{"formula": "clean Cu(111) surface", "case": "reaction [C3H7O]* + Ru(EtCp)2 → EtCp* + [C3H7O]Ru(EtCp) (Ru(EtCp)2 = bis(ethylcyclopentadienyl)ruthenium) at a full inhibitor layer of isopropanol (bound by iPrOH → C3H7O* + ½ H2; 3.4 per nm²), supercell area 1.48 nm², p_gas = 10 Pa", "xc": "transition-state theory on optB88-vdW//r2SCAN+rVV10", "remark": "not checked against measurements; a lower path may exist; an inhibitor lifts off the surface, over an unknown barrier; from a constrained structure, not a true saddle; includes a rearrangement of the surface; the products lie above the transition state; the top may be a constrained point on the way into the layer; with estimated vibrations", "log10 of the rate constant of the reaction from the adsorbed state in s⁻¹ (250 °C)": -5.5}
{"formula": "clean W(110) surface", "case": "reaction Hf(NMe2)4 → Hf(NMe2)3* + NMe2* (Hf(NMe2)4 = tetrakis(dimethylamido)hafnium) at a full inhibitor layer of (tert-butyl)(dimethylamino)dimethylsilane (bound by SiMe2(tBu)(NMe2) → SiC8H20N* + ½ H2; 2.0 per nm²), supercell area 1.48 nm², p_gas = 10 Pa", "xc": "transition-state theory on optB88-vdW//r2SCAN+rVV10", "remark": "not checked against measurements; a higher saddle may lie on the way; the inhibitors move aside, over an unknown barrier; with estimated vibrations", "log10 of the rate constant of the reaction from the adsorbed state in s⁻¹ (250 °C)": -24.1}
{"formula": "TiN(100) (clean surface)", "case": "reaction Ru(EtCp)(NC4H4) → Ru(NC4H4)* + EtCp* (Ru(EtCp)(NC4H4) = (ethylcyclopentadienyl)(pyrrolyl)ruthenium), supercell area 1.16 nm², p_gas = 10 Pa", "xc": "transition-state theory on optB88-vdW//r2SCAN+rVV10", "remark": "r2SCAN+rVV10 missed its lab check on sticking probabilities; a lower, reacted state exists; crowded by its periodic images; with estimated vibrations", "log10 of the rate constant of the reaction from the adsorbed state in s⁻¹ (250 °C)": -0.8}
{"formula": "clean Mo(110) surface", "case": "reaction MoF6 → MoF5* + F* at a full inhibitor layer of aniline (bound by aniline → C6H6N* + ½ H2; 2.6 per nm²), supercell area 1.54 nm², p_gas = 10 Pa", "xc": "transition-state theory on optB88-vdW//r2SCAN+rVV10", "remark": "not checked against measurements; each molecule is taken to wait as the bound ion; the adsorbed precursor is ionized, so this holds only at about one per cell; the inhibitors move aside, over an unknown barrier; with estimated vibrations", "log10 of the rate constant of the reaction from the adsorbed state in s⁻¹ (400 °C)": 1.5}
{"formula": "amorphous HfO2 with 6.7 OH per nm²", "case": "reaction O-H* + HfCl4 → O-HfCl3* + HCl at a full inhibitor layer of CF3C2H4SH (bound by CF3C2H4SH + OH* → C3H4SF3* + H2O; 3.3 per nm²), 1.19 nm² cell, gas at 10 Pa", "xc": "transition-state theory on HSE06-D3(BJ)//r2SCAN+rVV10", "remark": "not checked against measurements; an unconfirmed saddle; one patch of a glass that a learned potential made; with estimated vibrations", "log10 of the rate constant of the reaction from the adsorbed state in s⁻¹ (250 °C)": 9.4, "log10 of the reverse rate constant in s⁻¹ (250 °C)": 10.7, "log10 of the reaction probability per collision (250 °C)": 0.0}
{"formula": "α-cristobalite SiO2(101) with 4.9 NH2 per nm²", "case": "reaction Mo(CO)6 → MoC6O6(NH2)* (in which the surface's Si-N bond parts, with what it took from the surface in brackets), 1.63 nm² cell, gas at 10 Pa", "xc": "transition-state theory on rev-vdW-DF2//r2SCAN+rVV10", "remark": "this method missed its lab check on sticking probabilities; the slab has a lower form; the surface is metastable, as it has a lower form; with estimated vibrations", "log10 of the rate constant of the reaction from the adsorbed state in s⁻¹ (250 °C)": -0.6}
{"formula": "clean Ru(0001) surface", "case": "reaction Hf(MeCp)2Me2 → Hf(MeCp)Me2* + MeCp* (Hf(MeCp)2Me2 = dimethylbis(methylcyclopentadienyl)hafnium) at a full inhibitor layer of butanethiol (bound by BuSH → C4H9S* + ½ H2; 5.7 per nm²), less one molecule per cell,, supercell area 1.57 nm², p_gas = 10 Pa", "xc": "transition-state theory on rev-vdW-DF2//r2SCAN+rVV10", "remark": "not checked against measurements; from a constrained structure, not a true saddle; with estimated vibrations", "log10 of the rate constant of the reaction from the adsorbed state in s⁻¹ (250 °C)": -42.0}
{"formula": "amorphous MoO3 with 4.1 OH/nm² (model of the native oxide on Mo)", "case": "reaction [C2H3O2]* + MoCl5 → Cl* + [C2H3O2]MoCl4* at a full inhibitor layer of acetic acid (bound by AcOH + OH* → C2H3O2* + H2O; 4.1 per nm²), supercell area 1.46 nm², p_gas = 10 Pa", "xc": "transition-state theory on optB88-vdW//r2SCAN+rVV10", "remark": "not checked against measurements; a structure isn't fully relaxed; from a constrained structure, not a true saddle; one patch of a glass that a learned potential made; the reference layer relaxed to a lower form; with estimated vibrations", "log10 of the rate constant of the reaction from the adsorbed state in s⁻¹ (400 °C)": 3.4}